First-principles data

Task: estimate the HSEsol result for Mg4SeTe3 [Cm, No. 8].
Answer: computed smallest direct gap 2.714 eV

Task: estimate the PBEsol result for Hg4TeS3 [P-43m].
Answer: highest zone-centre vibration of the computed cell 246.6 cm⁻¹ and energy of mixing from HgTe and HgS in the F-43m structure 24.06 meV/atom